Calculated properties

## the aqueous oxidation of the Si-Si bond of SiHF-Si on an edge of a ten-atom cage cut from silicon and capped with H, as on a (100) face (a cluster model of silicon) by ClO⁻, 3 further explicit waters, etchant at 1 mol/L, an alternative to the lowest path found, one-step oxidation
r2SCAN-D4/SMD//B3LYP-D4 results
remark: this method missed its lab check; only the oxidant's O transfer was searched, and its Cl transfer may be much faster
Gibbs energy barrier at 25 °C (largest rise from the reactants or any minimum reached first): 40.1 kJ/mol

## Si-N bond breaking in silicon nitride (modeled by the cluster Si(NH2)(OH)2-NHSiH3) by an aqueous etchant of HF plus H3PO4, associative alternative to the most favorable pathway found, 1 M etchant as a preformed complex, 3 added explicit waters
LC-ωPBE-D3(BJ)/SMD//B3LYP-D4 results
remark: this method missed its lab check; rough, as a constrained structure stands in for a saddle; ωB97M-V's Si-N barriers are far below those from measured etch rates
Gibbs energy barrier at 25 °C (largest rise from the reactants or any minimum reached first): 29.4 kJ/mol

## wet-etch reaction in which liquid water breaks the Ge-Ge bond of germanium modeled as a Ge(GeH3)(OH)F-GeH3 cluster, 3 additional explicit water molecules, pure water, direct pathway without an adduct, not the lowest path found
LC-ωPBE-D3(BJ)/SMD//B3LYP-D4 results
remark: this method missed its lab check; ωB97M-V's barriers for Ge and SiGe are far above those from measured etch rates
Gibbs energy barrier at 25 °C (largest rise from the reactants or any minimum reached first): 158.7 kJ/mol

## acidic hydrolytic cleavage of the Ge-Ge linkage in the Ge cluster model Ge(GeH3)2(OH)-GeH3 with aqueous H3O⁺, direct mechanism with no adduct intermediate, 3 additional explicit waters, etchant concentration 1 mol/L
r2SCAN-D4/SMD//B3LYP-D4 results
remark: this method missed its lab check; probably too high, as the hydronium must stay beside the bond; ωB97M-V's barriers for Ge and SiGe are far above those from measured etch rates
Gibbs energy barrier at 25 °C (largest rise from the reactants or any minimum reached first): 162.1 kJ/mol
log10 of the Eyring rate per bond in s⁻¹ (25 °C, 1 mol/L of etchant): -15.6

## reaction of the H2PO4⁻ anion with Al(OH)2(H2O)–OAl(OH)2(H2O) (model compound for Al2O3) that cleaves the Al–O linkage in water, 1 M etchant, 3 extra explicit solvent waters, competing path to the lowest found, bond from metal to incoming group forms first
r2SCAN-D4/SMD//B3LYP-D4 results
remark: this method missed its lab check; the metal has fewer neighbors than in many solids, so may react far more easily than its film; the metal may hold too few waters; ωB97M-V's barriers on metals are below measured ones; forms with a further bridge, which can be much lower, were left out
Gibbs energy barrier at 25 °C (largest rise from the reactants or any minimum reached first): 29.8 kJ/mol

## breaking of the germanium–silicon bond of GeH3-SiH3, a cluster mimicking SiGe, by the F⁻ anion with the NH4⁺ cation in water, direct mechanism without adduct formation, not the lowest-energy route found, 3 extra explicit waters, 1 mol L⁻¹ pre-associated etchant
ωB97M-V/SMD//B3LYP-D4 results
remark: this method missed its lab check; rough, as a constrained structure stands in for a saddle; ωB97M-V's barriers for Ge and SiGe are far above those from measured etch rates
Gibbs energy barrier at 25 °C (largest rise from the reactants or any minimum reached first): 171.8 kJ/mol

## Si–N bond-breaking reaction between H3PO4 and Si(NH2)2(OH)-NHSiH3 (silicon nitride in the cluster approximation) under aqueous conditions, no added explicit waters, c(etchant) = 1 mol dm⁻³, via an associative pathway
ωB97M-V/C-PCM//B3LYP-D4 results
remark: this method missed its lab check; probably overstates the barrier, as another protonated group would leave first; ωB97M-V's Si-N barriers are far below those from measured etch rates
Gibbs energy barrier at 25 °C (largest rise from the reactants or any minimum reached first): 35.7 kJ/mol
log10 of the Eyring rate per bond in s⁻¹ (25 °C, 1 mol/L of etchant): 6.5

## the aqueous cleavage of the W-O bond of WO2(OH)-OWO2OH (a cluster model of WO3) by HF, 4 further explicit waters, etchant at 1 mol/L, a path on which the metal first binds the new group
ωB97M-V/SMD//B3LYP-D4 results
remark: this method missed its lab check; the metal has fewer neighbors than in many solids, so may react far more easily than its film; the metal may hold too few waters; ωB97M-V's barriers on metals are below measured ones; forms with a further bridge, which can be much lower, were left out
Gibbs energy barrier at 25 °C (largest rise from the reactants or any minimum reached first): 56.6 kJ/mol
log10 of the Eyring rate per bond in s⁻¹ (25 °C, 1 mol/L of etchant): 2.9

## acid hydrolysis of the Si–C bond in SiF3-CH2Si(OH)3 (a cluster model of SiC or SiCO) by H3O⁺ in aqueous solution, 1 M etchant, 3 more waters treated explicitly, associative channel
ωB97M-V/C-PCM//B3LYP-D4 results
remark: this method missed its lab check; probably too high, as the hydronium must stay beside the bond
Gibbs energy barrier at 25 °C (largest rise from the reactants or any minimum reached first): 198.1 kJ/mol
log10 of the Eyring rate per bond in s⁻¹ (25 °C, 1 mol/L of etchant): -21.9

## H3O⁺-mediated Si–O bond hydrolysis in Si(CH3)(OH)2–OSiH3 (low-k SiCOH cluster model) in aqueous solution, 1 additional explicit water molecule(s), etchant 1 mol/L, associative pathway
LC-ωPBE-D3(BJ)/SMD//B3LYP-D4 results
remark: this method missed its lab check; with so few waters the barrier may be far off
Gibbs energy barrier at 25 °C (largest rise from the reactants or any minimum reached first): 81.0 kJ/mol
log10 of the Eyring rate per bond in s⁻¹ (25 °C, 1 mol/L of etchant): -1.4

## reaction of SiF3-N(SiH3)2 (Si3N4 cluster model) with two HF in water to break the Si–N bond, associative alternative to the most favorable pathway found, 1 M etchant as a preformed complex, 3 added explicit waters
r2SCAN-D4/SMD//B3LYP-D4 results
remark: this method missed its lab check; ωB97M-V's Si-N barriers are far below those from measured etch rates
Gibbs energy barrier at 25 °C (largest rise from the reactants or any minimum reached first): 32.8 kJ/mol

## H2O2-induced oxidation in water of the Ge–Si linkage in a GeH(OH)2–SiH3 cluster representing SiGe, 3 additional explicit water molecules, 1 M etchant, stepwise oxidation, alternative to the lowest pathway found
r2SCAN-D4/SMD//B3LYP-D4 results
remark: this method missed its lab check; ωB97M-V's barriers for Ge and SiGe are far above those from measured etch rates
Gibbs energy barrier at 25 °C (largest rise from the reactants or any minimum reached first): 65.3 kJ/mol

## the aqueous oxidation of the Ge-Si bond of GeH(SiH3)2-SiH3 (a cluster model of SiGe) by H2O2 with HCl, 3 further explicit waters, etchant at 1 mol/L, its parts already together, one-step oxidation
LC-ωPBE-D3(BJ)/SMD//B3LYP-D4 results
remark: this method missed its lab check; ωB97M-V's barriers for Ge and SiGe are far above those from measured etch rates
Gibbs energy barrier at 25 °C (largest rise from the reactants or any minimum reached first): 159.2 kJ/mol
log10 of the Eyring rate per bond in s⁻¹ (25 °C, 1 mol/L of preassociated etchant): -15.1

## the aqueous cleavage of the Si-O bond of Si(CH=CH2)(CH3)2-OSiH3 (a cluster model of a silylated oxide or low-k film) by water, 3 further explicit waters, in pure water, an alternative to the lowest path found, associative path
r2SCAN-D4/SMD//B3LYP-D4 results
remark: this method missed its lab check
Gibbs energy barrier at 25 °C (largest rise from the reactants or any minimum reached first): 127.4 kJ/mol

## Si-H bond oxidation by H2SO5 in water, with the Si(OSiH3)2(SiH3)-H cluster representing silicon's native oxide, +3 explicit H2O, [preassociated etchant] = 1 M, stepwise oxidation
r2SCAN-D4/SMD//B3LYP-D4 results
remark: this method missed its lab check
Gibbs energy barrier at 25 °C (largest rise from the reactants or any minimum reached first): 83.0 kJ/mol
log10 of the Eyring rate per bond in s⁻¹ (25 °C, 1 mol/L of preassociated etchant): -1.8

## the aqueous cleavage of the Si-N bond of SiF3-NHCH3 (a cluster model of SiCN) by OH⁻, 3 further explicit waters, etchant at 1 mol/L, a second alternative to the lowest path found, associative path
LC-ωPBE-D3(BJ)/SMD//B3LYP-D4 results
remark: this method missed its lab check; ωB97M-V's Si-N barriers are far below those from measured etch rates
Gibbs energy barrier at 25 °C (largest rise from the reactants or any minimum reached first): 46.9 kJ/mol

## aqueous Si-B bond cleavage of SiF3-BH3⁻ (boron-doped silicon cluster model) by OH⁻, 1 M etchant, 3 more waters treated explicitly, associative channel
ωB97M-V/C-PCM//B3LYP-D4 results
remark: this method missed its lab check; continuum solvation is poor at so high a charge
Gibbs energy barrier at 25 °C (largest rise from the reactants or any minimum reached first): 121.3 kJ/mol
log10 of the Eyring rate per bond in s⁻¹ (25 °C, 1 mol/L of etchant): -8.5

## the aqueous cleavage of the Si-N bond of Si(NH2)2-NH in the ring Si(NH2)2NH(SiH2NH) (a cluster model of silicon nitride) by water (helped by H3PO4), 3 further explicit waters, etchant at 1 mol/L, associative path
LC-ωPBE-D3(BJ)/SMD//B3LYP-D4 results
remark: this method missed its lab check; ωB97M-V's Si-N barriers are far below those from measured etch rates
Gibbs energy barrier at 25 °C (largest rise from the reactants or any minimum reached first): 12.3 kJ/mol
log10 of the Eyring rate per bond in s⁻¹ (25 °C, 1 mol/L of etchant): 10.6

## Si-O bond of Si(OH)3-OB(OH)2 (model cluster of borosilicate glass) cleaved in water by HF with added H3PO4, associative alternative to the most favorable pathway found, 1 M etchant as a preformed complex, 3 added explicit waters
r2SCAN-D4/SMD//B3LYP-D4 results
remark: this method missed its lab check
Gibbs energy barrier at 25 °C (largest rise from the reactants or any minimum reached first): 51.9 kJ/mol

## Si–Cl bond cleavage by F⁻ in Si(SiH3)3–Cl (a cluster model of halogen-etched silicon) in aqueous solution, 1 additional explicit water molecule(s), etchant 1 mol/L, associative pathway
ωB97M-V/C-PCM//B3LYP-D4 results
remark: this method missed its lab check; rough, as its top isn't a saddle; with so few waters the barrier may be far off
Gibbs energy barrier at 25 °C (largest rise from the reactants or any minimum reached first): 26.2 kJ/mol
log10 of the Eyring rate per bond in s⁻¹ (25 °C, 1 mol/L of etchant): 8.2

## the aqueous cleavage of the Si-O bond of Si(OH)3-OPO(OH)2 (a cluster model of phosphosilicate glass) by HO2⁻ (keeping its O-O bond), 3 further explicit waters, etchant at 1 mol/L, associative path
PBE0-D3(BJ)/SMD//B3LYP-D4 results
remark: this method missed its lab check
Gibbs energy barrier at 25 °C (largest rise from the reactants or any minimum reached first): 65.5 kJ/mol
log10 of the Eyring rate per bond in s⁻¹ (25 °C, 1 mol/L of etchant): 1.3

## H3PO4-facilitated reaction of water with SiHF2-SiH3 (a silicon cluster model) that breaks the Si–Si bond in aqueous solution, 3 extra explicit H2O, [etchant] = 1 M, associative alternative to the lowest pathway found
ωB97M-V/SMD//B3LYP-D4 results
remark: this method missed its lab check
Gibbs energy barrier at 25 °C (largest rise from the reactants or any minimum reached first): 104.6 kJ/mol

## the aqueous cleavage of the Si-O bond of Si(OSiH3)3-OH (a cluster model of SiO2) by NH2O⁻, 3 further explicit waters, etchant at 1 mol/L, associative path
ωB97M-V/SMD//B3LYP-D4 results
remark: this method missed its lab check
Gibbs energy barrier at 25 °C (largest rise from the reactants or any minimum reached first): 83.3 kJ/mol
log10 of the Eyring rate per bond in s⁻¹ (25 °C, 1 mol/L of etchant): -1.8
log10 of the second-order Eyring rate constant per bond in L mol⁻¹ s⁻¹ (25 °C, dilute limit): 3.6

## aqueous cleavage of the Si-N bond of Si(OSiH3)(NH2)2-NHSiH3 (a cluster model of silicon oxynitride) by HO2⁻ (keeping its O-O bond), 1 M etchant, 3 more waters treated explicitly, associative channel
LC-ωPBE-D3(BJ)/SMD//B3LYP-D4 results
remark: this method missed its lab check; ωB97M-V's Si-N barriers are far below those from measured etch rates
Gibbs energy barrier at 25 °C (largest rise from the reactants or any minimum reached first): 50.8 kJ/mol
log10 of the Eyring rate per bond in s⁻¹ (25 °C, 1 mol/L of etchant): 3.9

## aqueous oxidation of the Ge-Ge bond of GeH3-GeH3 (a cluster model of germanium) by H2O2 with HF, microsolvated by 3 additional waters, 1 M etchant with its components preassociated, oxidation in a single step
ωB97M-V/C-PCM//B3LYP-D4 results
remark: this method missed its lab check; B3LYP-D4 and ωB97M-V disagree, so the saddle may be misplaced; probably too high, as this functional overestimates saddles with a long O-O bond; ωB97M-V's barriers for Ge and SiGe are far above those from measured etch rates
Gibbs energy barrier at 25 °C (largest rise from the reactants or any minimum reached first): 172.3 kJ/mol
log10 of the Eyring rate per bond in s⁻¹ (25 °C, 1 mol/L of preassociated etchant): -17.4

## hydrolytic cleavage of the indium–phosphorus bond of the InP model compound In(OH)2(H2O)-PH2 by H3O⁺ in aqueous acid, with 6 extra water molecules treated explicitly, 1 mol L⁻¹ etchant, via hydrolysis
ωB97M-V/C-PCM//B3LYP-D4 results
remark: this method missed its lab check; the metal has fewer neighbors than in many solids, so may react far more easily than its film; the metal may hold too few waters; ωB97M-V's barriers on metals are below measured ones
Gibbs energy barrier at 25 °C (largest rise from the reactants or any minimum reached first): 94.8 kJ/mol
log10 of the Eyring rate per bond in s⁻¹ (25 °C, 1 mol/L of etchant): -3.8

## aqueous cleavage of the Si-O bond of Si(OH)3-OB(OH)3⁻ (a cluster model of borosilicate glass) by water (helped by NH3), 3 extra explicit H2O, [etchant] = 1 M, associative alternative to the lowest pathway found
PBE0-D3(BJ)/SMD//B3LYP-D4 results
remark: this method missed its lab check
Gibbs energy barrier at 25 °C (largest rise from the reactants or any minimum reached first): 70.4 kJ/mol

## aqueous cleavage of the Si-O bond of Si(OH)3-OSO2OH (a cluster model of SiO2 in sulfuric acid) by HO2⁻ (keeping its O-O bond), 3 extra explicit H2O, [etchant] = 1 M, associative alternative to the lowest pathway found
ωB97M-V/C-PCM//B3LYP-D4 results
remark: this method missed its lab check
Gibbs energy barrier at 25 °C (largest rise from the reactants or any minimum reached first): 58.1 kJ/mol

## aqueous cleavage of the Ge-O bond of Ge(GeH3)2(OH)-OGeH3 (a cluster model of germanium's native oxide) by HF with H3O⁺, associative alternative to the most favorable pathway found, 1 M etchant as a preformed complex, 3 added explicit waters
PBE0-D3(BJ)/SMD//B3LYP-D4 results
remark: this method missed its lab check
Gibbs energy barrier at 25 °C (largest rise from the reactants or any minimum reached first): 21.3 kJ/mol

## OH⁻-induced Si–H bond rupture in Si(SiH3)3-H (a molecular model of silicon) in aqueous media, 2 extra explicit H2O, [etchant] = 1 M, associative alternative to the lowest pathway found
PBE0-D3(BJ)/SMD//B3LYP-D4 results
remark: this method missed its lab check
Gibbs energy barrier at 25 °C (largest rise from the reactants or any minimum reached first): 68.4 kJ/mol

## the aqueous cleavage of the Si-H bond of Si(CH3)3-H (a cluster model of hydrogen-rich SiC or SiCO) by F⁻, 3 further explicit waters, etchant at 1 mol/L, an alternative to the lowest path found, associative path
r2SCAN-D4/SMD//B3LYP-D4 results
remark: this method missed its lab check
Gibbs energy barrier at 25 °C (largest rise from the reactants or any minimum reached first): 101.8 kJ/mol

## water-phase oxidation of Ge-H in the SiGe model cluster Ge(SiH3)3-H by peroxyacetic acid with HF, microsolvated by 3 additional waters, 1 M etchant with its components preassociated, oxidation in a single step
r2SCAN-D4/SMD//B3LYP-D4 results
remark: this method missed its lab check; B3LYP-D4 and ωB97M-V disagree, so the saddle may be misplaced; ωB97M-V's barriers for Ge and SiGe are far above those from measured etch rates
Gibbs energy barrier at 25 °C (largest rise from the reactants or any minimum reached first): 63.6 kJ/mol
log10 of the Eyring rate per bond in s⁻¹ (25 °C, 1 mol/L of preassociated etchant): 1.6